Calculated properties

scandium palladium phosphide (ScPd5P) (space group P4/mmm) | r2SCAN | unscreened plasma energy of free electrons: 3.20 eV | least unscreened plasma energy over polarisations: 3.05 eV | sunlight absorbed by an opaque piece: 43 % | daylight through a 10 nm film: 16 % | width of hyperbolic range: 0.00 eV | mean interband ε2 from 800 to 2500 nm: 23
osmium telluride (OsTe2) (space group Pa-3) | r2SCAN | mean Bader basin volume (Os): 19.7 Å³ | mean Bader basin volume (Te): 23.6 Å³